First-principles data

* O vacancy close to the o-Hf₀.₅Zr₀.₅O₂(100)/a-SiO₂ heterointerface, located 0.3 Å inside the orthorhombic Hf₀.₅Zr₀.₅O₂ layer from interface 1: TASK (remark: one site in one model; the same calculation in HSE06 missed its lab check) trap energy above the o-Hf₀.₅Zr₀.₅O₂ valence band maximum, +2/0 transition 3.46 eV, trap energy above the o-Hf₀.₅Zr₀.₅O₂ valence band maximum, 0/-1 transition 4.62 eV, trap energy above the o-Hf₀.₅Zr₀.₅O₂ valence band maximum, -1/-2 transition 4.49 eV
* interstitial H near the orthorhombic Hf₀.₅Zr₀.₅O₂(100)/amorphous Al₂O₃ interface, within amorphous Al₂O₃, 2.5 Å off interface 2, attached to 1 O in charge state q = +1, to 2 Al in charge state q = -1: r2SCAN (remark: one site in one model; a metastable level in HSE06; the same calculation in HSE06 missed its lab check) trap energy above the o-Hf₀.₅Zr₀.₅O₂ valence band maximum, 0/-1 transition 1.07 eV